formula, method, remark, thermochemical threshold energy at 0 K [eV]
gas-phase ion-pair formation e⁻ + SnH2Et → SnH2⁻ + C2H5⁺ + e⁻, r2SCAN-D4//ωB97X-D3(BJ), not checked against measurements, 8.44